| compound | symmetry | theory | result |
|---|---|---|---|
| monoclinic BeHCl | P2₁/c, no. 14 | HSE | computed min. direct gap 6.64 eV |
| orthorhombic RbNiPO₄ | Pna2₁, no. 33 | r2SCAN+U | computed min. direct gap 3.52 eV |
| tetragonal Cu₂CdZrTe₄ | P4̄2m, no. 111 | HSEsol | computed min. direct gap 2.29 eV; computed Eg (with SOC) 2.03 eV; ρ_calc 5.95 g/cc; formation energy ΔEcp relative to the most competing phases 51 meV/atom |
| monoclinic Mg(BF₄)₂ | C2/m, no. 12 | HSE | computed min. direct gap 10.94 eV |